First-principles data

According to WC, HfTaNbN3 in P3m1, no. 156 has a calculated band gap Eg of 0.0 eV.
According to r2SCAN0, C6H18Cr2N12 in R-3, no. 148 (+1.6% strain applied along the [1-100] axis) has a calculated band gap Eg of 6.1 eV.
According to evGW@r2SCAN, MgZnHfO4 in Imma has a calculated band gap Eg of 6.2 eV.
At the HSE06+D3(BJ) level, C6H2B2Cl2S4 in P-1, no. 2 shows a calculated band gap Eg of 4.0 eV.
According to HSE06+D3(BJ), HfZrSe2Te2 in P-3m1, no. 164 ((0001) in-plane biaxial strain of +1%) has a calculated band gap Eg of 0.3 eV.
According to DFT (PBEsol), V9Nb2 in C2/m (at 9 GPa) has a calculated band gap Eg of 0.0 eV.
At the BEEF-vdW level, MnS6F2 in C2/m, no. 12 (AFM, alternating (010) planes) shows a calculated band gap Eg of 1.4 eV.
According to r2SCAN meta-GGA, Mn3Sn in P63/mmc (+3.6% shear strain between [0001] and [1-100]) has a calculated band gap Eg of 0.0 eV.
At the DD-RSH-CAM level, Ni2FeTaO6 in R3, no. 146 shows a calculated band gap Eg of 4.9 eV.
At the HSE06 hybrid DFT level, BAl3PSb3 in R3m shows a calculated band gap Eg of 0.0 eV.
At the r2SCAN meta-GGA level, Zr6InBi in Pm-3, no. 200 shows a calculated band gap Eg of 0.0 eV.
According to r2SCAN meta-GGA, ZrPdSi in Pnma, no. 62 ((001) in-plane biaxial strain of +3%) has a calculated band gap Eg of 0.0 eV.